First-principles data

Formula & Space group & System & Functional & Result \\
\hline
V4MoBC4 & Cmcm & no spin & DFT-PBE & crystal density 6.38 g/cm^3; cohesive energy per atom 7.01 eV per atom; DOS at the Fermi level 0.51 per eV per atom \\
tetragonal Na3PS4 & P-421c & - & DD-r2SCANH & smallest vertical gap relative to the band gap E$_{g}$, both from DD-r2SCANH 0.00 eV \\
tetragonal ScCoGa$_{5}$ & P4/mmm & - & DFT-r2SCAN & crystal density 6.81 g/cm^3; E$_{compound}$ − E$_{competing}$ phases -25 meV per atom; cohesive energy per atom 3.71 eV per atom; DOS at the Fermi level 0.29 per eV per atom \\
cubic K$_{2}$Cu$_{3}$SiF$_{12}$ & Pn$\bar{3}$m & - & r2SCAN+rVV10 & crystal density 3.73 g/cm^3; cohesive energy per atom 4.24 eV per atom \\